DFT results

* VSn3O8 in #71: r2SCAN meta-GGA (remark: doubtful) hole eff. mass (directional harmonic avg.) 3.151 m_0
* MnCo3 in #221, (111) surface plane, t_film = 5.9 Å: optB86b-vdW (remark: doubtful: it includes the strain energy of another functional's geometry) surface formation energy 2.88 J m⁻²